DFT results

aqueous oxidation of the Si-Si bond of Si(OSiH3)(SiH3)2-SiH3 (a cluster model of silicon under its native oxide) by peracetic acid, extra explicit H2O: 3, etchant: 1 mol/L, reaction type: multistep oxidation
functional: ωB97M-V/SMD//B3LYP-D4
remark: this method missed its lab check
Gibbs energy of the reactant complex relative to the separated reactants (25 °C): 25.1 kJ/mol
Gibbs energy of the intermediate relative to the separated reactants (adduct, 25 °C): 69.0 kJ/mol
Gibbs energy of the second transition state relative to the separated reactants (Si-O forms, Si-Si breaks, O-O breaks and H transfer, 25 °C): 96.4 kJ/mol
Gibbs energy of the product complex relative to the separated reactants (25 °C): -498.7 kJ/mol

aqueous cleavage of the Sn-O bond of Sn(OH)3-OZn(OH)(H2O)2 (a cluster model of an oxide of In, Ga, Zn or Sn, such as IGZO or ITO) by acid hydrolysis with H3O⁺, hydrolytic pathway, 1 M etchant, 3 added explicit waters
functional: ωB97M-V/C-PCM//B3LYP-D4
remark: this method missed its lab check; includes the metal's uptake of water; the metal may hold too few waters; forms with a further bridge, which can be much lower, were left out
Gibbs energy of the reactant complex relative to the separated reactants (25 °C): -128.9 kJ/mol
Gibbs energy of the transition state relative to the separated reactants (Sn-O breaks, 25 °C): -48.1 kJ/mol
Gibbs energy of the product complex relative to the separated reactants (25 °C): -88.4 kJ/mol

attack of aqueous F⁻, accompanied by NH4⁺, on SiGe (modeled by the GeH2(SiH3)-SiH3 cluster) with rupture of the Ge–Si bond, 3 extra explicit H2O, [preassociated etchant] = 1 M, direct route, no adduct
functional: ωB97M-V/C-PCM//B3LYP-D4
remark: this method missed its lab check
Gibbs energy of the reactant complex relative to the separated reactants (25 °C): 41.3 kJ/mol
Gibbs energy of the first transition state relative to the separated reactants (Ge-F forms, Ge-O forms and Ge-Si breaks, 25 °C): 172.3 kJ/mol
Gibbs energy of the intermediate relative to the separated reactants (with the bond broken and a new group on the center, 25 °C): 167.1 kJ/mol
Gibbs energy of the second transition state relative to the separated reactants (H transfer, 25 °C): 167.3 kJ/mol
Gibbs energy of the product complex relative to the separated reactants (25 °C): 57.7 kJ/mol

aqueous-phase hydrolysis of the B-O linkage by H3O⁺ in the B(OH)2-OB(OH)2 cluster representing B2O3, 3 additional explicit water molecules, 1 M etchant, associative mechanism
functional: ωB97M-V/SMD//B3LYP-D4
remark: this method missed its lab check; probably too high, as the hydronium must stay beside the bond
Gibbs energy of the reactant complex relative to the separated reactants (25 °C): 27.4 kJ/mol
Gibbs energy of the first transition state relative to the separated reactants (B-O forms, 25 °C): 62.3 kJ/mol
Gibbs energy of the first intermediate relative to the separated reactants (adduct, 25 °C): 54.2 kJ/mol
Gibbs energy of the second transition state relative to the separated reactants (H transfer, 25 °C): 59.4 kJ/mol
Gibbs energy of the second intermediate relative to the separated reactants (adduct, 25 °C): 59.1 kJ/mol
Gibbs energy of the third transition state relative to the separated reactants (B-O breaks and H transfer, 25 °C): 62.2 kJ/mol

Si–O bond cleavage in Si(OH)3-OSi(OH)3 (a cluster model of SiO2) by NH3 in aqueous solution, 3 additional explicit water molecules, 1 M etchant, associative mechanism
functional: PBE0-D3(BJ)/SMD//B3LYP-D4
remark: this method missed its lab check
Gibbs energy of the reactant complex relative to the separated reactants (25 °C): 1.0 kJ/mol
Gibbs energy of the first transition state relative to the separated reactants (Si-N forms, 25 °C): 40.7 kJ/mol
Gibbs energy of the intermediate relative to the separated reactants (adduct, 25 °C): 26.7 kJ/mol
Gibbs energy of the second transition state relative to the separated reactants (Si-O breaks, 25 °C): 92.2 kJ/mol
Gibbs energy of the product complex relative to the separated reactants (25 °C): 42.2 kJ/mol

Si-Si bond cleavage in Si(OH)3-SiH3 (a cluster model of silicon) by HF in aqueous solution, 6 additional explicit water molecules, 1 M etchant, associative mechanism
functional: PBE0-D3(BJ)/SMD//B3LYP-D4
remark: this method missed its lab check
Gibbs energy of the reactant complex relative to the separated reactants (25 °C): 12.7 kJ/mol
Gibbs energy of the first transition state relative to the separated reactants (Si-F forms, 25 °C): 58.7 kJ/mol
Gibbs energy of the intermediate relative to the separated reactants (adduct, 25 °C): 49.9 kJ/mol
Gibbs energy of the second transition state relative to the separated reactants (Si-Si breaks and H transfer, 25 °C): 74.5 kJ/mol
Gibbs energy of the product complex relative to the separated reactants (25 °C): -94.5 kJ/mol

aqueous cleavage of the Si-O bond of SiF-O at a corner of the cage Si4O6, whose other corners bear H (a cluster model of SiO2) by H3PO4, 3 additional explicit water molecules, 1 M etchant, associative mechanism
functional: PBE0-D3(BJ)/SMD//B3LYP-D4
remark: this method missed its lab check
Gibbs energy of the reactant complex relative to the separated reactants (25 °C): 30.2 kJ/mol
Gibbs energy of the first transition state relative to the separated reactants (Si-O forms, 25 °C): 37.5 kJ/mol
Gibbs energy of the first intermediate relative to the separated reactants (adduct, 25 °C): 21.6 kJ/mol
Gibbs energy of the second transition state relative to the separated reactants (Si-O forms, 25 °C): 32.2 kJ/mol
Gibbs energy of the second intermediate relative to the separated reactants (adduct, 25 °C): 12.9 kJ/mol
Gibbs energy of the third intermediate relative to the separated reactants (adduct, 25 °C): 22.1 kJ/mol

HF-aided reaction of Si(NHSiH3)2(OH)-NHSiH3 (SiN cluster model) with liquid water to break the Si-N bond, 3 additional explicit water molecules, 1 M etchant, associative mechanism
functional: LC-ωPBE-D3(BJ)/SMD//B3LYP-D4
remark: this method missed its lab check
Gibbs energy of the reactant complex relative to the separated reactants (25 °C): 24.6 kJ/mol
Gibbs energy of the first transition state relative to the separated reactants (Si-O forms, 25 °C): 65.2 kJ/mol
Gibbs energy of the intermediate relative to the separated reactants (adduct, 25 °C): 48.5 kJ/mol
Gibbs energy of the product complex relative to the separated reactants (25 °C): -21.5 kJ/mol